Simulation summary

BaSrTe2O6 (Pm), +2% biaxial strain in the (001) plane; LDA; longest distance from O to its first shell of neighbours 1.908 Å; strain normal to the (001) plane -1.419 %
TiVO4 (I-4m2); GGA-PBE; density of states within about 0.2 eV of the Fermi level 0.501 states/eV per atom; spin polarisation near the Fermi level 94.98 %; largest spin moment on one atom 1.081 μB